compound  space group  method  remark  bulk modulus [GPa]
CrCu8  I4/mmm  MACE-MPA-0 (machine-learned potential)  -  127
As2 B3 In1 P1 Sb1  Pm  DFT (PBEsol)  -  71
Au1 Li1 Sb2  C2/m  DFT (PBEsol)  doubtful: it relaxed to a cell whose proportions differ from the given one's by over 8%  47
K2 O6 Ru1 Sc1  Fm$\bar{3}$m  PET-OMAD-S (machine-learned potential)  -  138
I2 Rb1 Tl1  R3m  DFT (PBEsol)  -  14
Li3AgSr4As4  I-42m  SOGGA  -  48
SnGe5C2  R3m  GFN1-xTB (tight binding)  -  64
TlK2InCl4  P2/m  DFT (PBEsol)  -  21